| Crystal | Symmetry | Case | experiment | Functional | Result |
|---|---|---|---|---|---|
| B3 TiC | - | - | TiC (Fm-3m): density 4.9 g/cm³ (whisker) | GGA-PBEsol | D_calc 3.860 g/cm³; mean NN distance 2.030 angstrom; a-axis length 4.688 angstrom; average of the 4 shortest interatomic distances from the Ti site 2.030 angstrom |
| rhombohedral ordered Si3.5Ge0.5C3 | R3m, No. 160 | at 6 GPa | - | rev-vdW-DF2 | ΔV/V0 -6.337 % |
| HfTiS2Se2 | - | 2D form, +2.4% uniaxial strain along a shortest lattice vector | - | PET-OMat-S (machine-learned potential) | strain energy per atom 4.164 meV per atom; uniaxial stress as force per unit width (positive for tension) 1.480 N/m |
| monoclinic Lu4In4AlGaN10 | Pm, No. 6 | - | - | r²SCAN | calculated E_gap 1.85 eV |
| trigonal Sn3SSeTe | P3m1, No. 156 | - | - | PET-MAD-S 1.6 (machine-learned potential) | elastic constant C44 23.44 GPa; Poisson's ratio (Hill) 0.271; isotropic aggregate VP 2.993 km/s; polycrystalline transverse sound velocity 1.678 km/s; θD^el 181.9 K |
| CsTiBr3 | P63/mmc | - | - | GGA-PBE | average DOS within approximately ±0.2 eV of the Fermi level 0.760 states/eV per atom; electron spin polarization in an energy window around EF 82.97 %; maximum local spin moment 1.153 μ_B |
| trigonal ordered Ge0.75Si0.25 | P-3m1, No. 164 | +0.8% uniaxial strain along [0001] | - | GGA-PBE | strain energy per atom 0.653 meV per atom; stress along the uniaxial loading direction (positive for tension) 1.181 GPa |
| trigonal PtCuAl3 | P3m1, No. 156 | - | - | PET-OMat-S (machine-learned potential) | atomic volume 15.7 Å3/atom |